Calculated properties

AlY2BN4 (P-6m2); vdW-DF3-opt1 (remark: doubtful: it includes the strain energy of another functional's geometry); E_form -0.6 eV/atom
calcium ferrite-type Ti2NaO4; LAK; density of states N(E) averaged over approximately EF ± 0.4 eV 0.289 states/eV per atom; spin polarization near EF 82.27 %; maximum site-projected spin moment 0.473 Bohr magnetons
AlB2 (P6/mmm), +2% uniaxial strain along [1-100]; LDA (VWN); density of states N(E) averaged over approximately EF ± 0.2 eV 0.125 states/eV per atom
Pd2NiSiGe2 (P-4m2); DFT (PBEsol); volume 14 Å^3/atom